First-principles data

Formula	Case	Method	Remark	Result
cubic Laves phase CaPd2	under 12 GPa pressure	r2SCAN	-	lowest optical phonon frequency at Γ (imaginary shown as negative) 66.45 cm^-1
ordered W0.5Mo0.5Te2	freestanding sheet, +2% in-plane biaxial strain	SevenNet-l3i5 (machine-learned potential)	without LO-TO splitting	highest-frequency Γ mode without LO–TO splitting 256 cm^-1